Formula; Space group; System; Method; Rigidity modulus [GPa]; E [GPa]
SrI2; Pnma; -; r2SCAN; 7; 19
LaPtBeH; P4/nmm; -; r2SCAN; 8; 24
Li2CaSiO4; I-42m; -; r2SCAN; 60.2; 151
Ti2HO; P-3m1; -; r2SCAN; 92; 240
CoO(OH); Pnma; no spin; r2SCAN+U; 111; 273
Ni2MnSi; Fm-3m; -; r2SCAN; 40; 112
OsAl2; I4/mmm; no spin; r2SCAN; 157; 376
FeCr(BO3)2; R-3; -; r2SCAN+U; 114; 288
Re6BC3; P-6m2; -; r2SCAN; 281; 688
YZrAu2; Fm-3m; -; PBE; 19; 54
Hg4B6O11; C2; -; r2SCAN+rVV10; 19.6; 50.7
RuMo2Se4; P-1; -; r2SCAN; 31; 77
NiAuPbSn; P3m1; -; r2SCAN; 31; 83
Ba2ZnO2Cl2; I4/mmm; -; r2SCAN; 28; 72
NbO2I; Pnma; -; r2SCAN+rVV10; 29; 72
LiHgZr2Te4; P-3m1; -; r2SCAN; 12; 31
Rb2TaBr6Cl; Fd-3m; -; r2SCAN; 3; 9
CsTaF6; F-43m; -; r2SCAN; 0.0; 1
Zr3Ni2PtGa3; P-62m; -; r2SCAN; 78; 202
YCoIrGa2; P4/nmm; no spin; PBE; 29; 81
Zr2Ti7O9; P-62m; -; PBE; 126; 315
EuAl2Sb2O7; R32; -; r2SCAN; 28; 73
CsAlGe3O8; P-1; -; r2SCAN+rVV10; 51; 135
MnInO3; P6_3/mmc; -; PBE; 64; 171